Calculations on a neutral vacancy on the O sublattice (site 8 of 8) in LiLa3Ti4O12 (space group No. 8) (supercell of 40 atoms) with GGA-PBEsol yield an average DOS within approximately ±0.4 eV of the Fermi level of 0.378 states/eV per atom.

With SOGGA, we obtain for TiV2 (space group No. 194) (remark: doubtful: it includes the strain energy of another functional's geometry) a formation energy of 0.07 eV/atom.

Calculations on a Sb dopant on a Se site (next to 1 Pt and 2 Ti) in TiPtS2Se2 (space group No. 6) (1 out of 8) with rVV10 yield a substitutional energy of 0.96 eV.

Calculations on In4La2PtLi (space group No. 6) with HSEsol yield an average DOS within approximately ±0.4 eV of the Fermi level of 0.473 states/eV per atom.

Calculations on the (11-20) surface of ScInSe2 (space group R-3m) (7.7 Å film) with HSE yield a surface energy σ of 0.49 J/m2.

With DFT-LDA, we obtain for the (10-11) dititanium nitride surface (space group No. 162) (thickness t = 12.9 Å) an average DOS within approximately ±0.2 eV of the Fermi level of 0.950 states/eV per atom.

Calculations on the (110) Sc2NiAl surface (space group No. 123) (thickness t = 4.5 Å) with r²SCAN yield a surface energy σ of 1.45 J/m2.

With r2SCAN+D3(BJ), we obtain for a 2D form of gallium(II) selenide (space group No. 12) (1-layer) a cleavage energy E_cl of 0.26 J/m2.